## orthorhombic Hf3CN2 (space group Immm)
DFT (LDA) results
remark: doubtful: it includes the strain energy of another functional's geometry
heat of formation: -1.9 eV/atom

## monoclinic In4Al2NSb5 (space group Pm)
MACE-MPA-0 (machine-learned potential) results
heat of formation: 0.0 eV/atom

## monoclinic Na2HgSiS3Te (space group Cm)
DFT-HSE06 results
heat of formation: -0.8 eV/atom

## monoclinic Mg2PtAuGa (space group C2/c)
SG4 results
heat of formation: -0.6 eV/atom

## cubic Hf2GaAl (space group Fm-3m)
MS-B86bl results
heat of formation: -0.2 eV/atom

## tetragonal CaGaP (space group P4/nmm)
DFT-PBEsol results
heat of formation: -0.7 eV/atom

## tetragonal MnPtO4 (space group I4_1md)
DFT-HSE06 results
heat of formation: -1.0 eV/atom

## cubic Ti3GaB (space group Pm-3m)
mBEEF results
heat of formation: -0.4 eV/atom

## tetragonal TiTa2Ru5Al2 (space group P4/mmm)
DFT (LDA) results
heat of formation: -0.6 eV/atom

## triclinic BaBO3 (space group P1)
DFT-r2SCAN results
heat of formation: -2.6 eV/atom

## orthorhombic MgZn2O3 (space group Pmn2_1)
DFT-PBEsol results
heat of formation: -1.9 eV/atom

## LiCuInGaTe4 (space group I-4)
WC results
remark: doubtful: it includes the strain energy of another functional's geometry
heat of formation: -0.4 eV/atom

## Al2BP2As (space group P3m1)
DFT-PBEsol results
heat of formation: -0.3 eV/atom

## rhombohedral Zr2AsP (space group R3m)
DFT-HSE06 results
remark: doubtful: it includes the strain energy of another functional's geometry
heat of formation: -1.5 eV/atom

## monoclinic ScClBr2 (space group C2/m)
PET-MAD-S 1.6+D3(BJ) (machine-learned potential) results
heat of formation: -2.3 eV/atom

## orthorhombic TaNb2Mn (space group Immm)
DFT-r2SCAN results
heat of formation: 0.0 eV/atom